First-principles data

- F/TiN(111) (1 ML, adsorbed at the next-layer N sites), reaction F* + MoO2Cl2 → MoO2FCl2* (bound by one of its O in the place of that F), cell footprint 0.93 nm², gas pressure set to 10 Pa: transition-state theory on rev-vdW-DF2//r2SCAN+rVV10 (remark: this method missed its lab check on sticking probabilities; a higher saddle may lie on the way; other bonds change too; the saddle may be that of another motion) log10 k_r (reverse reaction, k_r in s⁻¹) at 250 °C 3.5
- clean tungsten (110) surface, reaction [C8H17S]* + MoCl5 → Cl* + [C8H17S]MoCl4 at a full inhibitor layer of 1-octanethiol (bound by OctSH → C8H17S* + ½ H2; 6.1 per nm²), cell footprint 1.48 nm², gas pressure set to 10 Pa: transition-state theory on rev-vdW-DF2//r2SCAN+rVV10 (remark: not checked against measurements; a higher saddle may lie on the way; from a constrained structure, not a true saddle; other bonds change too; the top may be a constrained point on the way into the layer; with estimated vibrations) log10 k_r (reverse reaction, k_r in s⁻¹) at 400 °C 2.0
- uncovered cubic TaN(100) in a distorted form, reaction MoCl5 → MoCl4* + Cl* at a full inhibitor layer of butylphosphonic acid (bound by BuPO3H2 → PC4H10O3* + ½ H2; 5.2 per nm²), less one molecule per cell,, cell footprint 1.54 nm², gas pressure set to 10 Pa: transition-state theory on r2SCAN+rVV10 (remark: not checked against measurements; each molecule is taken to wait as the bound ion; from a constrained structure, not a true saddle; the ideal slab's distortion is peculiar to this cell; the reference layer relaxed to a lower form; the top may be a constrained point on the way into the layer; with estimated vibrations) log10 k_r (reverse reaction, k_r in s⁻¹) at 400 °C 4.9
- amorphous HfO2 surface bearing 6.7 OH groups per nm², reaction [C4H9S]* + HfCpCl3 → Cl* + [C4H9S]Hf(C5H5)Cl2 (HfCpCl3 = trichloro(cyclopentadienyl)hafnium) at a full inhibitor layer of butanethiol (bound by BuSH + OH* → C4H9S* + H2O; 3.3 per nm²), cell footprint 1.19 nm², gas pressure set to 10 Pa: transition-state theory on ωB97M-V//r2SCAN+rVV10 (remark: not checked against measurements; from a constrained structure, not a true saddle; in the adsorbed product the ligand only bridges to the surface; one patch of a glass that a learned potential made; the constraint may raise the top; the products lie above the transition state; with estimated vibrations) log10 k_r (reverse reaction, k_r in s⁻¹) at 250 °C 9.2
- clean molybdenum (110) surface, reaction C3H9Si* → CH3* + C2H6Si* at a full inhibitor layer of (diethylamino)trimethylsilane (bound by SiMe3(NEt2) → C4H10N* + SiC3H9*; 1.3 per nm²), 1.54 nm² supercell: transition-state theory on r2SCAN+rVV10 (remark: this method missed its lab check on layers' densities and losses; the products may lie far above their lowest places; with estimated vibrations) log10 k_r (reverse reaction, k_r in s⁻¹) at 250 °C 8.9
- hydroxylated m-ZrO2(-111) slab carrying 4.5 bridging OH per nm², reaction O-H* + HfCp2Cl2 → O-Hf(C5H5)Cl2* + CpH (HfCp2Cl2 = dichlorobis(cyclopentadienyl)hafnium), cell footprint 1.33 nm², gas pressure set to 10 Pa: transition-state theory on HSE06-D3(BJ)//r2SCAN+rVV10 (remark: r2SCAN+rVV10 missed its lab check on sticking probabilities; a higher saddle may lie on the way; a lower path may exist; other bonds change too) log10 k_r (reverse reaction, k_r in s⁻¹) at 250 °C 9.3
- clean copper (111) surface, reaction 2 PC8H18O3* → PC8H18O2* + PC8H17O3* + HO* at a full inhibitor layer of octylphosphonic acid (bound by OctPO3H2 → PC8H18O3* + ½ H2; 5.4 per nm²), 1.48 nm² supercell: transition-state theory on r2SCAN+rVV10 (remark: this method missed its lab check on layers' densities and losses; a lower path may exist; other bonds change too; the products may lie far above their lowest places; with estimated vibrations) log10 k_r (reverse reaction, k_r in s⁻¹) at 250 °C 7.4
- amorphous InGaZnO4 surface bearing 6.9 OH groups per nm², reaction O-H* + Ru(tmm)(CO)3 → O-Ru(CO)3(tmm·H)* (Ru(tmm)(CO)3 = tricarbonyl(trimethylenemethane)ruthenium) at a full inhibitor layer of aniline (bound by aniline + OH* → C6H6N* + H2O; 4.3 per nm²), less one molecule per cell,, cell footprint 1.16 nm², gas pressure set to 10 Pa: transition-state theory on rev-vdW-DF2//r2SCAN+rVV10 (remark: not checked against measurements; one patch of a glass that a learned potential made; other bonds change too; the slab has a lower form; with estimated vibrations) log10 k_r (reverse reaction, k_r in s⁻¹) at 250 °C 3.7
- clean ruthenium (0001) surface, reaction RuO4 → RuO3* + O* at a full inhibitor layer of 1-octanethiol (bound by OctSH → C8H17S* + ½ H2; 5.7 per nm²), cell footprint 1.57 nm², gas pressure set to 10 Pa: transition-state theory on optB88-vdW//r2SCAN+rVV10 (remark: not checked against measurements; from a constrained structure, not a true saddle; other bonds change too; the inhibitors move aside, over an unknown barrier; the rate leaves out the wait in a deeper state, so may be far too fast; the top may be a constrained point on the way into the layer; with estimated vibrations) log10 k_r (reverse reaction, k_r in s⁻¹) at 250 °C -16.0
- pristine (110) surface of RuO2, reaction HfCl4 → HfCl3* + Cl* at a full inhibitor layer of aniline (bound by aniline → C6H6N* + H*; 1.7 per nm²), cell footprint 1.18 nm², gas pressure set to 10 Pa: transition-state theory on rev-vdW-DF2//r2SCAN+rVV10 (remark: not checked against measurements; an unconfirmed saddle; its electronic state is in doubt; r2SCAN+rVV10's magnetism here may be an artefact; the inhibitors move aside, over an unknown barrier; with estimated vibrations) log10 k_r (reverse reaction, k_r in s⁻¹) at 250 °C 10.9, log₁₀ of the forward reaction rate per surface site (s⁻¹) at 250 °C, back reaction ignored 4.1
- clean cobalt (0001) surface, reaction MoCl5 → MoCl5* (between the inhibitors) at a full inhibitor layer of butanal (bound by butanal → C4H7O* + ½ H2; 6.1 per nm²), less one molecule per cell,, cell footprint 1.47 nm², gas pressure set to 10 Pa: transition-state theory on optB88-vdW//r2SCAN+rVV10 (remark: not checked against measurements; from a constrained structure, not a true saddle; the inhibitors move aside, over an unknown barrier; the reference layer relaxed to a lower form; the top may be a constrained point on the way into the layer; with estimated vibrations) log10 k_r (reverse reaction, k_r in s⁻¹) at 400 °C 9.8
- amorphous SiO2 surface bearing 4.1 OH groups per nm², reaction O-[C3H9Si]* + Ni(dmap)2 → O-Ni(dmap)* + [C3H9Si]dmap (Ni(dmap)2 = bis(1-dimethylamino-2-propoxo)nickel) at a full inhibitor layer of (dimethylamino)trimethylsilane (bound by SiMe3(NMe2) + H* → SiC3H9* + C2H7N; 2.8 per nm²), cell footprint 1.45 nm², gas pressure set to 10 Pa: transition-state theory on HSE06-D3(BJ)//r2SCAN+rVV10 (remark: not checked against measurements; a higher saddle may lie on the way; one patch of a glass that a learned potential made; the slab has a lower form; with estimated vibrations) log10 k_r (reverse reaction, k_r in s⁻¹) at 250 °C 5.4, base-10 logarithm of the reactive sticking coefficient, 250 °C -30.2
- OH-terminated wz-CoO(0001), 5.7 bridge-bonded OH per nm², a model for cobalt's native oxide, reaction [C2H3O2]* + MoCl5 → Cl* + [C2H3O2]MoCl4* at a full inhibitor layer of acetic acid (bound by AcOH + OH* → C2H3O2* + H2O; 5.7 per nm²), cell footprint 1.40 nm², gas pressure set to 10 Pa: transition-state theory on rev-vdW-DF2//r2SCAN+rVV10 (remark: not checked against measurements; from a constrained structure, not a true saddle; its electronic state is in doubt; other bonds change too; the top may be a constrained point on the way into the layer; this method nearly closes the oxide's gap; with estimated vibrations) log10 k_r (reverse reaction, k_r in s⁻¹) at 400 °C 5.8
- AlN(0001), with NH2 on three in four of the top Al atoms and NH3 on the rest, carrying the product of N-H* + Mo(NMe2)4 → N-Mo(NMe2)3* + HNMe2, reaction Mo(NMe2)3* + H2 → MoH(NMe2)2* + HNMe2, cell footprint 1.00 nm², gas pressure set to 10 Pa: transition-state theory on rev-vdW-DF2//r2SCAN+rVV10 (remark: not checked against measurements; the polar slab has an unscreened field; the precursor's own reaction is doubtful; the reference surface relaxed to a lower form) log10 k_r (reverse reaction, k_r in s⁻¹) at 250 °C 9.5
- Cu2O(100) with 5.6 bridging OH per nm² (a model of copper's native oxide), carrying the product of O-H* + RuCpEt(CO)2 → O-RuEt(CO)2* + CpH, reaction RuEt(CO)2* + H2 → RuH(CO)2* + C2H6, 1.43 nm² cell, gas at 10 Pa: transition-state theory on optB88-vdW//r2SCAN+rVV10 (remark: not checked against measurements; a higher saddle may lie on the way; its electronic state is in doubt; the path was followed in a higher electronic state; the precursor's own reaction is doubtful) log10 k_r (reverse reaction, k_r in s⁻¹) at 250 °C 4.0
- Si(100)-(2×1), with one Cl on each dimer atom, reaction MoOCl4 → MoOCl4 (which only trades Cl with the surface, and is left with no bond to it), 1.18 nm² cell, gas at 10 Pa: transition-state theory on rev-vdW-DF2//r2SCAN+rVV10 (remark: this method missed its lab check on sticking probabilities; a product has no bond to the surface, and might desorb; the saddle covers only part of the step) log10 k_r (reverse reaction, k_r in s⁻¹) at 250 °C 3.8
- clean rhodium (111) surface, reaction Ru(EtCp)2 → C14H17Ru* + H* (by C-H scission; Ru(EtCp)2 = bis(ethylcyclopentadienyl)ruthenium) at a full inhibitor layer of aniline (bound by aniline → C6H6N* + ½ H2; 3.0 per nm²), cell footprint 0.99 nm², gas pressure set to 10 Pa: transition-state theory on r2SCAN+rVV10 (remark: not checked against measurements; r2SCAN+rVV10's magnetism here may be an artefact; with estimated vibrations) log10 k_r (reverse reaction, k_r in s⁻¹) at 250 °C 10.7, base-10 logarithm of the reactive sticking coefficient, 250 °C -11.6
- clean TiSi2(001) with the C54 structure, reaction Si(nPr)(OMe)3 → C6H15O3Si* + H* (by C-H scission; Si(nPr)(OMe)3 = trimethoxy(propyl)silane), cell footprint 1.57 nm², gas pressure set to 10 Pa: transition-state theory on rev-vdW-DF2//r2SCAN+rVV10 (remark: this method missed its lab check on sticking probabilities; a lower, reacted state exists; the slab has a lower form) log10 k_r (reverse reaction, k_r in s⁻¹) at 250 °C 11.8, base-10 logarithm of the reactive sticking coefficient, 250 °C 0.0
- amorphous WO3 with 4.1 OH per nm² (a model of tungsten's native oxide), carrying the product of O-H* + Ru(EtCp)(NC4H4) → O-Ru(EtCp)* + pyrrole, reaction Ru(EtCp)* + H2 → RuH(EtCp)* + H* (with that H on an atom that held the fragment), 1.46 nm² cell, gas at 10 Pa: transition-state theory on HSE06-D3(BJ)//r2SCAN+rVV10 (remark: not checked against measurements; one patch of a glass that a learned potential made; the reference surface relaxed to a lower form) log10 k_r (reverse reaction, k_r in s⁻¹) at 250 °C 7.6